First-principles data

- vitreous GeSe, reaction Ge-Ge + H2 → Ge-H + H-Ge of one molecule with one Ge-Ge bond, at one 2.7 Å bond picked for a low transition state, with the attacked Ge bonded to 3 Se and 1 Ge, and the leaving Ge to 2 Se and 2 Ge at angles of 101°, 113° and 127° to the bond, before the molecule comes: r²SCAN+rVV10 (remark: a learned potential made the glass) atoms-in-molecules (AIM) charge on the Ge undergoing attack 0.68 e, Bader charge q(Ge) of the leaving atom 0.53 e